First-principles data

Cu₂RhTa (Pmmn, orthorhombic) by DFT-r2SCAN -> calculated band gap E_g 0.00 eV
Al₂Sc₂YN₅ (C2/m, monoclinic), -1% (001) biaxial strain by DFT-HSE06 -> calculated band gap E_g 1.81 eV
LiCuCl3 (Cmc21) by HSE06+D3(BJ) -> calculated band gap E_g 2.33 eV
4H-ZnS, +1% (112̄0) biaxial strain by DFT-PBEsol -> calculated band gap E_g 2.00 eV; vs experiment: unstrained ZnS (4H, P63mc): band gap 3.85 eV